First-principles data

r²SCAN run on TmNiB4 in Pbam finished: thulium 5d density of states at the Fermi energy per eV per thulium atom = 0.31, nickel 3d density of states at the Fermi energy per eV per nickel atom = 0.68, boron 2p density of states at the Fermi energy per eV per boron atom = 0.16
r²SCAN+rVV10 run on 6R-tantalum disulfide in R3m finished: tantalum 5d density of states at the Fermi energy per eV per tantalum atom = 1.17, sulfur 3p density of states at the Fermi energy per eV per sulfur atom = 0.18
r²SCAN run on BaLa2Zn3 in P4/mmm finished: barium 5d density of states at the Fermi energy per eV per barium atom = 0.78, lanthanum 5d density of states at the Fermi energy per eV per lanthanum atom = 1.04, lanthanum 4f density of states at the Fermi energy per eV per lanthanum atom = 0.13, zinc 3d density of states at the Fermi energy per eV per zinc atom = 0.011
r²SCAN+rVV10 run on rhombohedral Ba2AuAl in R3m finished: barium 5d density of states at the Fermi energy per eV per barium atom = 0.69, gold 5d density of states at the Fermi energy per eV per gold atom = 0.066, aluminum 3p density of states at the Fermi energy per eV per aluminum atom = 0.70
r²SCAN run on orthorhombic Au2Zn3Al in Cmcm finished: gold 5d density of states at the Fermi energy per eV per gold atom = 0.053, zinc 3d density of states at the Fermi energy per eV per zinc atom = 0.004, aluminum 3p density of states at the Fermi energy per eV per aluminum atom = 0.30
r²SCAN run on hexagonal Zr4GaC2As in P-6m2 finished: zirconium 4d density of states at the Fermi energy per eV per zirconium atom = 0.63, gallium 4s density of states at the Fermi energy per eV per gallium atom = 0.020, gallium 4p density of states at the Fermi energy per eV per gallium atom = 0.22, carbon 2p density of states at the Fermi energy per eV per carbon atom = 0.074, arsenic 4s density of states at the Fermi energy per eV per arsenic atom = 0.008, arsenic 4p density of states at the Fermi energy per eV per arsenic atom = 0.35
r²SCAN+U run on triclinic CuV6O15 in P1 finished: copper 3d density of states at the Fermi energy per eV per copper atom = 2.44, vanadium 3d density of states at the Fermi energy per eV per vanadium atom = 0.20, oxygen 2p density of states at the Fermi energy per eV per oxygen atom = 0.044
r²SCAN+rVV10 run on monoclinic Cs3Sc2US6 in C2/m finished: scandium 3d density of states at the Fermi energy per eV per scandium atom = 0.11, uranium 6d density of states at the Fermi energy per eV per uranium atom = 0.072, uranium 5f density of states at the Fermi energy per eV per uranium atom = 1.40, sulfur 3p density of states at the Fermi energy per eV per sulfur atom = 0.014